Calculated properties

Within SCAN+rVV10, La2Pd4Ga3Si (C222) is found to have a density of states within about 0.4 eV of the Fermi level of 0.544 states/eV per atom. Within LAK, a neutral magnesium-site vacancy (VMg) (next to 5 Mg and 3 Pt) in Pt₂Mg₅ (P1̄) (28-atom supercell) is found to have a density of states within about 0.4 eV of the Fermi level of 0.337 states/eV per atom. Within optB88-vdW, a neutral native aluminum interstitial (Alᵢ) in Al₂Zr₃HfC₂ (P3m1) (32-atom supercell) is found to have a density of states within about 0.4 eV of the Fermi level of 0.330 states/eV per atom. Within HSE12, substitutional nickel on the germanium site (NiGe) in A15 Mo₃Ge (12.5% Ni doping) is found to have a density of states within about 0.4 eV of the Fermi level of 0.364 states/eV per atom. A neutral Pd vacancy (next to 3 Cu, 1 Ni and 8 Pd) in Pd6NiCu (C2/m) (32-atom cell) was studied in DFT-r2SCAN, where its density of states within about 0.4 eV of the Fermi level equals 1.048 states/eV per atom, its spin polarisation near the Fermi level equals -33.03 % and its largest spin moment on one atom equals 1.245 μB. BiScY₃Te₃ (Amm2) was studied in DFT (LDA), where its density of states within about 0.4 eV of the Fermi level equals 0.523 states/eV per atom and its energy of mixing from Sc4BiTe3 and Y4BiTe3 in the Cmmm structure equals 5.400 meV/atom. AlMo₁₄W (P4/mmm) was studied in DFT-r2SCAN, where its density of states within about 0.4 eV of the Fermi level equals 0.543 states/eV per atom. A neutral copper antisite on the aluminum site (CuAl) in AlCuGe (F4̄3m) (24-atom supercell) was studied in DFT-PBEsol, where its density of states within about 0.4 eV of the Fermi level equals 0.288 states/eV per atom. Within r2SCAN+rVV10, substitutional gallium on the aluminum site (GaAl) in AlYGe (I4/mmm) (1 out of 10) is found to have a density of states within about 0.4 eV of the Fermi level of 0.394 states/eV per atom. Ti₁₀ON (P1̄) was studied in AM05, where its density of states within about 0.4 eV of the Fermi level equals 0.913 states/eV per atom. Within optB88-vdW, Ir₃Co₃Ti₂ (R3̄m) is found to have a density of states within about 0.4 eV of the Fermi level of 1.169 states/eV per atom. Substitutional fluorine on the sulfur site (FS) (6-fold site) in Nb₃S₄ (P6₃/m) (1 out of 16) was studied in r2SCAN+D3(BJ)+SOC, where its density of states within about 0.4 eV of the Fermi level equals 0.394 states/eV per atom. Nb₄Ta₅ (Fmmm) was studied in DFT-r2SCAN, where its density of states within about 0.4 eV of the Fermi level equals 1.291 states/eV per atom. Within DFT-PBEsol, substitutional antimony on the arsenic site (SbAs) in NiCeAs (P6̄m2) (1 out of 8) is found to have a density of states within about 0.4 eV of the Fermi level of 2.777 states/eV per atom, a spin polarisation near the Fermi level of 41.98 %, a net spin moment of the cell of 4.893 μB and a largest spin moment on one atom of 0.506 μB. A neutral Ti-on-Mn antisite in AgMnTiS4 (Imma) (28-atom cell) was studied in DFT-HSE06, where its density of states within about 0.4 eV of the Fermi level equals 0.193 states/eV per atom, its spin polarisation near the Fermi level equals 10.07 %, its net spin moment of the cell equals 4.804 μB and its largest spin moment on one atom equals 4.116 μB. BiCd₂Ag₃O₆ (C2/m) was studied in optPBE-vdW (remark: doubtful: the average over energy may be far from the value at the Fermi level itself, and can even change the other way), where its density of states within about 0.4 eV of the Fermi level equals 0.242 states/eV per atom.